Formula; System; Theory; Remark; Result
oxygen interstitial in melt-quenched amorphous InGaZnO4 (270 K/ps); at a site where it rests at charge 0 as a peroxide ion, with O bonded to Zn at 2.01 Å, Zn at 2.05 Å, In at 2.34 Å, and O bonded to Zn at 2.06 Å, Ga at 2.14 Å, Fermi level at the conduction band minimum, against ½O2; HSE06 (relaxed in HSE06); "a learned potential made the glass; not checked against measurements, and a related check on crystals missed; one site in one model"; defect formation energy, q = -2 -1.24 eV
V_Ga near the Al2O3/(110)-oriented In0.5Ga0.5As interface; 9.1 Å into the In0.5Ga0.5As from interface 2, the lower (110) face of In0.5Ga0.5As against Al2O3, at a site bonded to 4 As, Fermi level at the VBM of In0.5Ga0.5As, against α-Ga; HSE06 hybrid DFT; "one site in one model; a hybrid's energy for a metal is a doubtful reference; not checked against measurements"; "formation energy (q = -1) 4.10 eV; formation energy (q = -2) 4.34 eV; formation energy (q = -3) 4.72 eV"
CH3O adsorbed on Ir(211) precovered with 1.6 (EtCp) per nm²; 1.82 nm² cell; r²SCAN+rVV10//rev-vdW-DF2; the same calculation in rev-vdW-DF2 missed its lab check on clean surfaces; ΔE_form with CH4, H2O and H2 gases as the energy reference 0.31 eV
H interstitial in an amorphous In-Sn mixed oxide (In:Sn = 5:1 by moles of metal); mean across sites, E_F at CBM, reservoir ½H2; HISS; "a learned potential made the glass; not checked against measurements; some of its traps are shallow in r2SCAN, and may ionise in a larger cell"; defect formation energy, q = -1 0.70 eV
cyclo[CH2CH2CH2CH2CH2CH2CH2CH] adsorbed on Rh(100); -; rev-vdW-DF2; this method missed its lab check; formation energy referenced to gas-phase CH4 and H2 5.09 eV
Ga on Al's site near the interface of amorphous Al2O3 on amorphous In3GaZn2O8; 1.7 Å into the amorphous Al2O3 from interface 1, at a site bonded to 4 O, Fermi level at the VBM of amorphous In3GaZn2O8, against α-Ga and fcc Al; r2SCAN meta-GGA; "one site in one model; not checked against measurements"; formation energy (q = 0) 2.99 eV
Al(CH2CHCH2)(CH3) surface species on a NiAl(100) slab with aluminum termination; -; r²SCAN+rVV10//rev-vdW-DF2; "the same calculation in rev-vdW-DF2 missed its lab check; some starts fell apart, so it may be short-lived"; formation energy (reference species: Al(s), CH4(g), H2(g)) 2.28 eV
Ni(CH2CHCH2)Cp adsorbed on Ni/Si-terminated NiSi(111) precovered with 3.5 CH3 per nm²; lateral cell area: 1.16 nm²; RPBE//rev-vdW-DF2; the same calculation in rev-vdW-DF2 missed its lab check on clean surfaces; "E_form referenced to the isolated gas-phase Ni(allyl)Cp molecule 0.59 eV; adsorption energy penalty vs. the clean surface (positive = weaker binding) 1.16 eV"
C vacancy near the SiO2/SiC (4H) interface on the polar faces, structure model 3; 0.7 Å into the 4H-SiC from interface 2, the C face, (000-1), of 4H-SiC against SiO2, at a site bonded to 4 Si, Fermi level at the VBM of 4H-SiC, against graphite; HISS; "one site in one model; not checked against measurements"; "formation energy (q = +1) 2.83 eV; formation energy (q = -1) 8.25 eV; formation energy (q = -2) 11.67 eV"
CHCC adsorbed on the Al/Cu-terminated (001) surface of η2-CuAl, indexed with b < c < a; -; rev-vdW-DF2; this method missed its lab check; formation energy referenced to gas-phase CH4 and H2 4.91 eV
SiF3_ad on the Si termination of tetragonal WSi2(112) already bearing F adatoms at an areal density of 9.6 nm⁻²; lateral cell area: 1.24 nm²; optB88-vdW//rev-vdW-DF2; "the same calculation in rev-vdW-DF2 missed its lab check on clean surfaces; the surface itself rearranges; the layer rearranges into a higher form than its reference, and a lower one may exist; an adsorbed state may be short-lived; may include a further rebuilding of the surface"; "ΔE_form with HF, SiH4 and H2 gases as the energy reference -3.84 eV; adsorption energy penalty vs. the clean surface (positive = weaker binding) 1.02 eV"
CH3C(O)2CHC(CH3)O adsorbed on Pt(111); -; r²SCAN+rVV10//rev-vdW-DF2; the same calculation in rev-vdW-DF2 missed its lab check; ΔE_form with CH4, H2O and H2 gases as the energy reference 6.46 eV
adsorbed H atom on NH-precovered Mo(321), NH precoverage 14.4 × 10¹⁴ cm⁻²; lateral cell area: 1.11 nm²; r²SCAN+rVV10//rev-vdW-DF2; "the same calculation in rev-vdW-DF2 missed its lab check on clean surfaces; the search may have missed a lower arrangement of the layer"; "formation energy with H2(g) as the reference state -0.88 eV; adsorption energy penalty vs. the clean surface (positive = weaker binding) 0.02 eV"
interstitial O near the interface of amorphous HfO2 on amorphous In2O3; 1.4 Å into the amorphous In2O3 from interface 1, bonded to 2 In + 1 O at charge +2, bonded to 4 In at charge -2, Fermi level at the VBM of amorphous In2O3, against O2 molecules; HISS; "one site in one model; its depth differs with its charge; not checked against measurements"; formation energy (q = +1) -0.77 eV
Cl interstitial in an amorphous In-Ga mixed oxide (In:Ga = 2:1 by moles of metal); at a site hosting a chloride anion at q = -1, Cl coordinated to two In (2.49 Å, 2.86 Å), E_F = E_C, ½Cl2 reference; DD-PBE0; "a learned potential made the glass; not checked against measurements; one site in one model"; defect formation energy, q = -1 -0.91 eV
molecular O2 at an interstitial site in a-In-Ga-O (In:Ga atomic ratio 1:5); for E_F at the CB minimum and a reservoir of O2 gas, at the edge of a void where it settles at charge 0 as triplet O2 with a 2.55 Å O–In bond, the remaining O having zero metal coordination; DD-PBE0; "a learned potential made the glass; not checked against measurements, and a related check on crystals missed; without dispersion; one site in one model; includes a lasting rearrangement of the glass"; defect formation energy, q = 0 1.44 eV